With r2SCAN, we obtain for anatase-type zirconium oxide(101) surface (I4_1/amd, tetragonal) a specific surface energy of 1.0 J m-2. Measurements on ZrO2 (monoclinic, P21/c) find a mean surface energy of 3.4 J/m² (surface enthalpy, anhydrous surface, averaged over facets, calorimetry on nanoparticles).

Calculations on Sn4Fe3(311) surface (C2/m, monoclinic) with RPBE yield a specific surface energy of 0.8 J m-2.

Calculations on CsDySiS4 (P212121) with r2SCAN yield a density of 3.95 g/cm3 and a decomposition energy (negative if stable) of -43 meV atom⁻¹. Experiment gives CsDySiS4 (orthorhombic) a density of 4.012 g/cm³ (X-ray density).

Calculations on the (321) surface of Sr2AuBi (Fm-3m) with r²SCAN+rVV10 yield a specific surface energy of 0.7 J m-2.

Calculations on Ti8GeSi7 (P-1, triclinic) (compare: mixture) with LDA against the same mixture relaxed again yield an E(compound) − E(competing-phase mixture) in DFT-LDA of 4 meV atom⁻¹.

With r²SCAN+rVV10, we obtain for ZB indium(III) arsenide a density of 5.60 g/cm3, a decomposition energy (negative if stable) of -273 meV atom⁻¹ and a cohesive energy of the solid of 3.21 eV atom⁻¹. Measurements on InAs (F-43m) find a density of 5.66 g/cm³ (sphalerite) and a cohesive energy of 549 kJ/mol (zinc blende).

Calculations on Sc5Sb3S (P6_3/mcm, hexagonal) with r2SCAN yield a magnetic moment of 0.0 μB per atom.

Calculations on the (010) surface of Lu2Ni2In (Cmmm) with PET-MAD, on structures that it relaxed and DFT didn't (remark: on the Lu side of (010)) yield a dissociative adsorption barrier of gas-phase H2 (MLIP, on MLIP-relaxed structures) of 0.00 eV.

With r²SCAN+rVV10, we obtain for Sr2ZnMoO6 (I4/m) a ΔHf of -2.7 eV atom⁻¹.

With r2SCAN, we obtain for Ga4TeSe3 (P6_3mc, hexagonal) a ΔHf of -0.6 eV atom⁻¹.

Calculations on LiGeSbTe3 (P1, triclinic) with r²SCAN+rVV10 yield a density of 5.71 g/cm3, a decomposition energy (negative if stable) of 24 meV atom⁻¹ and a cohesive energy of the solid of 3.00 eV atom⁻¹.

Calculations on W3Nb2(118) surface (I4/mmm, tetragonal) with r2SCAN yield a work function φ of 3.9 eV.